Formula & Space group & Theory & Result \\
\hline
Hf3TiC4 & P4/mmm & PET-MAD-S 1.6 (machine-learned potential) & Hill shear modulus 176.6 GPa; Hill Young's modulus E$_H$ 418.0 GPa; C$_{11}$ 452.1 GPa; C$_{12}$ 123.7 GPa; C$_{13}$ 85.97 GPa; C$_{33}$ 487.4 GPa \\
CsTiO$_6$Cl & P312 & PBEsol & Hill shear modulus 24.08 GPa; Hill Young's modulus E$_H$ 63.95 GPa; C$_{11}$ 157.7 GPa; C$_{12}$ 93.83 GPa; C$_{13}$ 17.82 GPa \\
Cd5MgSSe5 & R3 & PET-MAD-S 1.6 (machine-learned potential) & Hill shear modulus 14.30 GPa; Hill Young's modulus E$_H$ 39.14 GPa; C$_{11}$ 72.02 GPa; C$_{12}$ 41.80 GPa; C$_{13}$ 35.58 GPa; C$_{33}$ 78.65 GPa \\
ZnBiP & I2$_1$2$_1$2$_1$ & MACE-MPA-0 (machine-learned potential) & Hill shear modulus 18.64 GPa; Hill Young's modulus E$_H$ 48.20 GPa; isotropic Poisson ratio (VRH) 0.293; polycrystalline longitudinal sound velocity 3.060 km s⁻¹; transverse sound velocity v$_t$ of the polycrystalline aggregate 1.656 km s⁻¹; Debye temperature from elastic constants 188.5 K \\
Sc$_3$Y$_2$Al$_2$N$_7$ & R-3m & PET-OMat-S (machine-learned potential) & Hill shear modulus 114.0 GPa; Hill Young's modulus E$_H$ 284.5 GPa; C$_{11}$ 354.2 GPa; C$_{12}$ 121.5 GPa; C$_{13}$ 82.29 GPa; C$_{33}$ 407.5 GPa \\
KAlS2 & I-42d & PBEsol & Hill shear modulus 11.37 GPa; Hill Young's modulus E$_H$ 30.59 GPa; C$_{11}$ 82.55 GPa; C$_{12}$ 27.61 GPa; C$_{13}$ 24.41 GPa \\
Hf$_2$TaNbC$_4$ & Pmm2 & MACE-MPA-0 (machine-learned potential) & Hill shear modulus 212.1 GPa; Hill Young's modulus E$_H$ 520.0 GPa; isotropic Poisson ratio (VRH) 0.226; polycrystalline longitudinal sound velocity 7.101 km s⁻¹; transverse sound velocity v$_t$ of the polycrystalline aggregate 4.224 km s⁻¹; Debye temperature from elastic constants 610.6 K \\
BaSrMo2O8 & I-4m2 & LDA+U & Hill shear modulus 17.93 GPa; Hill Young's modulus E$_H$ 49.55 GPa; C$_{11}$ 127.6 GPa; C$_{12}$ 28.42 GPa; C$_{13}$ 40.22 GPa; C$_{33}$ 160.8 GPa \\
CdAlAsSe & R3m & r2SCAN & Hill shear modulus 28.40 GPa; Hill Young's modulus E$_H$ 74.11 GPa; C$_{11}$ 103.9 GPa; C$_{12}$ 40.84 GPa; C$_{13}$ 38.76 GPa \\
CaCd4Zn2 & I4/mmm & MACE-MPA-0 (machine-learned potential) & Hill shear modulus 7.32 GPa; Hill Young's modulus E$_H$ 20.70 GPa; C$_{11}$ 40.59 GPa; C$_{12}$ 39.12 GPa; C$_{13}$ 28.09 GPa; C$_{33}$ 103.3 GPa \\
ScTaAl4 & F-43m & PET-OMat-S (machine-learned potential) & Hill shear modulus 87.33 GPa; Hill Young's modulus E$_H$ 209.3 GPa; C$_{11}$ 240.4 GPa; C$_{12}$ 53.27 GPa; C$_{44}$ 83.39 GPa; isotropic Poisson ratio (VRH) 0.198 \\
CaLiP & P6$_3$/mmc & MACE-MPA-0 (machine-learned potential) & Hill shear modulus 35.31 GPa; Hill Young's modulus E$_H$ 84.30 GPa; C$_{11}$ 105.0 GPa; C$_{12}$ 27.30 GPa; C$_{13}$ 21.43 GPa; C$_{33}$ 70.77 GPa \\